{"compound": "Cs2K2BeAs2", "space_group": "R-3m", "method": "SCAN", "electron band mass [m_e]": 0.29}